We ran DFT-r2SCAN on Lu₃BO₆ in Cmc2₁, No. 36 and found that its mean atomic volume is 11.5 Å³/atom. When NaMnO₄ in I4₁/a, No. 88 is calculated with DFT-PBE, the formation energy from the elements is -1.46 eV atom⁻¹.